{"formula": "GaIn3Sb3As", "sg": "Aem2", "xc": "DFT-PBE", "remark": "doubtful: it includes the strain energy of another functional's geometry", "GaIn3As4–GaIn3Sb4 mixing energy (Pmm2 endmembers as reference) [meV per atom]": 9.387}